Simulation summary

We ran r2SCAN + Boltzmann transport with a constant relaxation time on LuPt2B (P6222) (r2SCAN structure) (remark: this method missed its lab check on Hall coefficients for a constant mean free path; the mean Hall coefficient's sign depends on the scattering that is assumed) and found that its ordinary Hall coefficient for B ∥ a and ωcτ ≪ 1 at 295 K (RH < 0 for electrons) is -7.21 ×10⁻¹⁰ m³/C, its RH (ordinary, B → 0, B ∥ c, T = 295 K, negative if electron-like) is 5.62 ×10⁻¹⁰ m³/C and its orientationally averaged weak-field ordinary Hall coefficient at 295 K is -2.93 ×10⁻¹⁰ m³/C.